Calculated properties

When BaCa3O4 [Pm-3m] is calculated with HSE (remark: doubtful: the cell and its end members may not have kept one structure), the energy relative to the composition-weighted average of BaO and CaO in their Fm-3m forms is 174.0 meV atom⁻¹.
When Ba3CaO4 [#221] is calculated with SevenNet-0 (machine-learned potential) (remark: doubtful: the cell and its end members may not have kept one structure), the energy relative to the composition-weighted average of BaO and CaO in their Fm-3m forms is 129.4 meV atom⁻¹.